Calculated properties

Crystal & Case & Theory & Remark & Energy of the crystal that it was cut from relative to the bulk monoclinic (P21/c) phase [meV per cation] \\
\hline
Pca2_1 HfO2 (001) slab in vacuum (6 cation layers) & polar axis c, with 1 × (O²⁻ added on the positive face and O²⁻ taken off on the negative face) per 26 Å² cell, faces named by its polarization as cut & r2SCAN on r2SCAN+rVV10 geometries & not checked against measurements & 61.7 \\
a free-standing (010) film of 6 cation layers cut from non-polar orthorhombic (Pbcn) Hf0.5Zr0.5O2 & indexed on a 4.9 × 5.7 × 5.2 Å cell, Hf and Zr in alternate planes, with 2 H2O taken up on each face per 26 Å² cell & one-shot HSE06 on r2SCAN+rVV10 orbitals and geometries & not checked against measurements & 82.2 \\
substrate-free ZrO2 film 6 cation layers thick, cut parallel to the (110) plane of the tetragonal P42/nmc crystal & 1 O replaced with 1 NH per face per 26 Å² surface unit cell, indices based on a 3.6 × 3.6 × 5.2 Å unit cell & one-shot HSE06 on r2SCAN+rVV10 orbitals and geometries & not checked against measurements & 96.6 \\